Computed values

- Ta8SeS3 (space group I4mm): r2SCAN+D3(BJ) volume per atom 17 Å^3/atom
- Ba-Mg-Ag-In compound BaMg2AgIn (space group #107), V_In^{0}, 45 atoms per supercell: GGA-PBEsol density of states within about 0.4 eV of the Fermi energy 0.677 states/eV per atom
- Ba-Mg-Y compound Ba4Mg5Y (space group #123): PET-OMat-S (machine-learned potential) bulk modulus K 18 GPa
- platinum gold antimonide (Pt12AuSb3) (space group #123), Fe_Pt (site 1 of 5), 1-in-24 replacement: GGA-PBEsol ΔE_sub -0.1 eV